Calculated properties

Q: What does revPBE give for the (11-20) surface of InAlPSb (R3m) (4.3 Å film)?
A: The VBM depth below vacuum is 5.28 eV.